Calculated properties

1. Ta₂WN₃ (space group No. 38): DFT-r2SCAN mean density of states in a window of roughly ±0.2 eV centred on E_F 0.350 states/eV per atom, polarization-averaged intraband plasma energy 4.269 eV, (ρλ)_avg over directions 13.03 10⁻¹⁶ Ω m²
2. AlB₃As₄ (space group No. 160), P = 10 GPa: DFT (LDA) mean density of states in a window of roughly ±0.2 eV centred on E_F 0.119 states/eV per atom
3. Ti3Sn (space group I4/mmm): HISS mean density of states in a window of roughly ±0.2 eV centred on E_F 0.690 states/eV per atom, average Fermi velocity 3.193 10⁵ m/s
4. BaSr (space group No. 221): MS1 mean density of states in a window of roughly ±0.2 eV centred on E_F 1.595 states/eV per atom, average Fermi velocity 2.400 10⁵ m/s
5. Mg₃RhGa₂ (space group No. 71), -1% [100] uniaxial strain: DFT-HSE06 (remark: doubtful: it relaxed to a cell whose proportions differ from the given one's by over 8%) mean density of states in a window of roughly ±0.2 eV centred on E_F 0.340 states/eV per atom, strain energy 0.462 meV per atom, axial stress under uniaxial loading (tensile positive) -0.924 GPa
6. TiWGe (space group No. 129): DFT (LDA) mean density of states in a window of roughly ±0.2 eV centred on E_F 0.748 states/eV per atom
7. Ti₆IrBi (space group No. 200), biaxially strained by +0.5% in the (001) plane: DFT-r2SCAN mean density of states in a window of roughly ±0.2 eV centred on E_F 0.984 states/eV per atom, strain energy 0.714 meV per atom, average in-plane stress (tensile positive) 1.306 GPa
8. AgGa₂Ge (space group No. 123): DFT-HSE06 mean density of states in a window of roughly ±0.2 eV centred on E_F 0.383 states/eV per atom